Computed values

Formula; Space group; Theory; Conduction-band effective mass [mₑ]
LiCaCrF6; P-31c; r2SCAN+U; 24.00